DFT results

Crystal & Symmetry & Case & Method & Result \\
\hline
Rh₃Zn₃Sb & R-3m & 121Sb Mössbauer resonance & r²SCAN & Sb isomer shift relative to InSb 2.54 mm/s; e²qQ for Sb -3.73 mm/s; Sb-site Vzz 8.51 ×10²¹ V/m²; quadrupole asymmetry parameter for antimony 0.00 \\
Y₃Au₃Sb₄ & I-43d & 121Sb Mössbauer resonance & r²SCAN & Sb isomer shift relative to InSb 0.46 mm/s; e²qQ for Sb 9.74 mm/s; Sb-site Vzz -22.2 ×10²¹ V/m²; quadrupole asymmetry parameter for antimony 0.00 \\
Y₅Pd₂Sb & I4/mcm & 121Sb Mössbauer resonance & r²SCAN & Sb isomer shift relative to InSb 1.76 mm/s; e²qQ for Sb -1.08 mm/s; Sb-site Vzz 2.46 ×10²¹ V/m²; quadrupole asymmetry parameter for antimony 0.00 \\
VSbO₂Cl & P2₁/m & 121Sb Mössbauer resonance & r²SCAN & Sb isomer shift relative to InSb -5.29 mm/s; e²qQ for Sb 14.61 mm/s; Sb-site Vzz -33.3 ×10²¹ V/m²; quadrupole asymmetry parameter for antimony 0.66 \\
AgSbF6 & P-31c & 121Sb Mössbauer spectrum & r²SCAN & Sb isomer shift relative to InSb 9.68 mm/s; e²qQ for Sb 0.44 mm/s; Sb-site Vzz -1.01 ×10²¹ V/m²; quadrupole asymmetry parameter for antimony 0.00 \\
HfTa₂Sb & Cmcm & 121Sb Mössbauer resonance & r²SCAN & Sb isomer shift relative to InSb 2.57 mm/s; e²qQ for Sb -1.27 mm/s; Sb-site Vzz 2.90 ×10²¹ V/m²; quadrupole asymmetry parameter for antimony 0.24 \\
BaSb2Te4 & Fdd2 & 121Sb Mössbauer spectrum & r²SCAN+rVV10 & Sb isomer shift relative to InSb -5.63 mm/s; e²qQ for Sb 4.97 mm/s; Sb-site Vzz -11.3 ×10²¹ V/m²; quadrupole asymmetry parameter for antimony 0.50 \\
Ni14SnSb & P4/mmm & 121Sb Mössbauer spectrum & r²SCAN & Sb isomer shift relative to InSb 3.02 mm/s; e²qQ for Sb -1.24 mm/s; Sb-site Vzz 2.82 ×10²¹ V/m²; quadrupole asymmetry parameter for antimony 0.00 \\
Sc7Sb & Fm-3m & 121Sb Mössbauer spectrum & r²SCAN & Sb isomer shift relative to InSb 1.67 mm/s; e²qQ for Sb 0.00 mm/s \\
ZrNi₅Sb & P4/mmm & 121Sb Mössbauer resonance & r²SCAN & Sb isomer shift relative to InSb 1.63 mm/s; e²qQ for Sb -0.47 mm/s; Sb-site Vzz 1.07 ×10²¹ V/m²; quadrupole asymmetry parameter for antimony 0.00 \\
Sr₄Bi₂Sb & I-42d & 121Sb Mössbauer resonance & r²SCAN+rVV10 & Sb isomer shift relative to InSb 1.04 mm/s; e²qQ for Sb -2.20 mm/s; Sb-site Vzz 5.02 ×10²¹ V/m²; quadrupole asymmetry parameter for antimony 0.00 \\
Ca₃Bi₂Sb & P6₃/mcm & 121Sb Mössbauer resonance & r²SCAN+rVV10 & Sb isomer shift relative to InSb 0.19 mm/s; e²qQ for Sb -20.33 mm/s; Sb-site Vzz 46.4 ×10²¹ V/m²; quadrupole asymmetry parameter for antimony 0.00 \\
Ta6PtSb & Pm-3 & 121Sb Mössbauer spectrum & r²SCAN & Sb isomer shift relative to InSb 3.54 mm/s; e²qQ for Sb 0.00 mm/s \\
Ba₂Au₂Sb & C2/m & 121Sb Mössbauer resonance & r²SCAN+rVV10 & Sb isomer shift relative to InSb 0.68 mm/s; e²qQ for Sb 8.09 mm/s; Sb-site Vzz -18.5 ×10²¹ V/m²; quadrupole asymmetry parameter for antimony 0.27 \\
Ba5Sb2 & C2/c & 121Sb Mössbauer spectrum & r²SCAN+rVV10 & Sb isomer shift relative to InSb 1.04 mm/s \\
Zr₂GaSb & P2₁/m & 121Sb Mössbauer resonance & r²SCAN & Sb isomer shift relative to InSb 2.07 mm/s; e²qQ for Sb 3.65 mm/s; Sb-site Vzz -8.32 ×10²¹ V/m²; quadrupole asymmetry parameter for antimony 0.42 \\
In2CrSbO8 & Cmmm & 121Sb Mössbauer spectrum & r²SCAN & Sb isomer shift relative to InSb 7.79 mm/s; e²qQ for Sb -5.49 mm/s; Sb-site Vzz 12.5 ×10²¹ V/m²; quadrupole asymmetry parameter for antimony 0.85 \\
NbInSb & Fddd & 121Sb Mössbauer spectrum & r²SCAN & Sb isomer shift relative to InSb 0.13 mm/s; e²qQ for Sb 7.26 mm/s; Sb-site Vzz -16.6 ×10²¹ V/m²; quadrupole asymmetry parameter for antimony 0.97 \\
SrGaSbO & P6₃mc & 121Sb Mössbauer resonance & r²SCAN & Sb isomer shift relative to InSb 0.86 mm/s; e²qQ for Sb 5.89 mm/s; Sb-site Vzz -13.4 ×10²¹ V/m²; quadrupole asymmetry parameter for antimony 0.00 \\
Ni₁₃Al₄Sb₂Si₂O₂₈ & C2/m & 121Sb Mössbauer resonance & r²SCAN & Sb isomer shift relative to InSb 6.91 mm/s; e²qQ for Sb 2.79 mm/s; Sb-site Vzz -6.36 ×10²¹ V/m²; quadrupole asymmetry parameter for antimony 0.87 \\
RbSbSeS & P-1 & 121Sb Mössbauer resonance & r²SCAN+rVV10 & Sb isomer shift relative to InSb -4.01 mm/s; e²qQ for Sb 10.46 mm/s; Sb-site Vzz -23.9 ×10²¹ V/m²; quadrupole asymmetry parameter for antimony 0.73 \\
BaCu2SbAs & P4/nmm & 121Sb Mössbauer spectrum & r²SCAN & Sb isomer shift relative to InSb 1.25 mm/s; e²qQ for Sb -2.29 mm/s; Sb-site Vzz 5.23 ×10²¹ V/m²; quadrupole asymmetry parameter for antimony 0.00 \\
FeHfSbO₆ & P4₂nm & 121Sb Mössbauer resonance & r²SCAN & Sb isomer shift relative to InSb 8.28 mm/s; e²qQ for Sb 1.86 mm/s; Sb-site Vzz -4.23 ×10²¹ V/m²; quadrupole asymmetry parameter for antimony 0.01 \\
SbHSF10 & P21/c & 121Sb Mössbauer spectrum & r²SCAN+rVV10 & Sb isomer shift relative to InSb 9.95 mm/s; e²qQ for Sb -2.56 mm/s; Sb-site Vzz 5.85 ×10²¹ V/m²; quadrupole asymmetry parameter for antimony 0.96 \\